Task: estimate the DFT-PBE result for zinc-blende CdSe(110) in F-43m (8.7 Å film).
Answer: ⟨dNN⟩ 2.622 Å, vertical distance between the film's topmost and bottommost nuclei 6.971 Å and shortest interatomic distance d_min 2.614 Å

Task: estimate the DFT-PBEsol result for FeTi₂S₂Se₂(001) in C2/m (10.5 Å film) (remark: doubtful).
Answer: ⟨dNN⟩ 2.333 Å, vertical distance between the film's topmost and bottommost nuclei 9.957 Å and shortest interatomic distance d_min 2.271 Å

Q: What does DFT-PBEsol give for PtGe₂(010) in Pnnm (6.2 Å film)?
A: The ⟨dNN⟩ is 2.466 Å, the vertical distance between the film's topmost and bottommost nuclei is 4.610 Å and the shortest interatomic distance d_min is 2.465 Å.

Q: What does DFT-r2SCAN give for ω-Zr(0001) (5.2 Å film)?
A: The ⟨dNN⟩ is 2.895 Å, the vertical distance between the film's topmost and bottommost nuclei is 2.811 Å and the shortest interatomic distance d_min is 2.811 Å.

Task: estimate the DFT-PBEsol result for rh-In₂O₃(0001) (9.7 Å film).
Answer: ⟨dNN⟩ 2.080 Å, vertical distance between the film's topmost and bottommost nuclei 7.352 Å and shortest interatomic distance d_min 1.991 Å

Task: estimate the DFT (LDA) result for Zr₂AlC MAX phase(11-20) (6.5 Å film).
Answer: ⟨dNN⟩ 2.270 Å, vertical distance between the film's topmost and bottommost nuclei 4.838 Å and shortest interatomic distance d_min 2.122 Å

Q: What does DFT-r2SCAN give for the (10-10) surface of YPtGa in P-62m (6.3 Å film)?
A: The ⟨dNN⟩ is 2.696 Å, the vertical distance between the film's topmost and bottommost nuclei is 4.848 Å and the shortest interatomic distance d_min is 2.598 Å.

Q: What does DFT-PBE give for ZrNiAl(10-10) in P-62m (17.9 Å film)?
A: The ⟨dNN⟩ is 2.568 Å, the vertical distance between the film's topmost and bottommost nuclei is 16.50 Å and the shortest interatomic distance d_min is 2.449 Å.

Task: estimate the DFT-PBEsol result for TiNbO₄(100) in I-4m2 (5.9 Å film).
Answer: ⟨dNN⟩ 1.897 Å, vertical distance between the film's topmost and bottommost nuclei 4.525 Å and shortest interatomic distance d_min 1.790 Å

Q: What does DFT-PBEsol give for Ru₃Sb(111) in Pm-3m (9.0 Å film)?
A: The ⟨dNN⟩ is 2.648 Å, the vertical distance between the film's topmost and bottommost nuclei is 7.089 Å and the shortest interatomic distance d_min is 2.613 Å.

Q: What does DFT-PBEsol give for Fe(001) in Fm-3m (9.1 Å film) (remark: doubtful)?
A: The ⟨dNN⟩ is 2.406 Å, the vertical distance between the film's topmost and bottommost nuclei is 7.344 Å and the shortest interatomic distance d_min is 2.406 Å.

Task: estimate the DFT-r2SCAN result for Pd₄Se(001) in P-42₁c (11.3 Å film).
Answer: ⟨dNN⟩ 2.457 Å, vertical distance between the film's topmost and bottommost nuclei 9.852 Å and shortest interatomic distance d_min 2.425 Å

Q: What does DFT-PBEsol give for Pb₃S₂Se(11-20) in P-3m1 (4.2 Å film)?
A: The ⟨dNN⟩ is 2.711 Å, the vertical distance between the film's topmost and bottommost nuclei is 2.094 Å and the shortest interatomic distance d_min is 2.689 Å.

Q: What does DFT-PBEsol give for InAlAsSb(11-20) in R3m (4.3 Å film)?
A: The ⟨dNN⟩ is 2.518 Å, the vertical distance between the film's topmost and bottommost nuclei is 2.837 Å and the shortest interatomic distance d_min is 2.435 Å.

Q: What does DFT-PBE give for RuNiGe₂(100) in P2₁ (9.5 Å film)?
A: The ⟨dNN⟩ is 2.432 Å, the vertical distance between the film's topmost and bottommost nuclei is 8.141 Å and the shortest interatomic distance d_min is 2.379 Å.

Task: estimate the DFT-PBEsol result for a (100)-oriented slab of HfTiGeSi₃ (about 9 Å thick (on the ordered crystal's own axes), with Pd for the outermost Ge).
Answer: ⟨dNN⟩ 2.531 Å, thickness between the outermost atoms 6.688 Å and first-neighbor distance from a substitutional site to the film's host atoms 2.521 Å